Calculated properties

formula & space group & theory & electronic density of states near the Fermi level (within about 0.4 eV) [states/eV per atom] \\
\hline
Mg$_{6}$Ga$_{5}$Al & Immm & DFT (r2SCAN) & 0.318 \\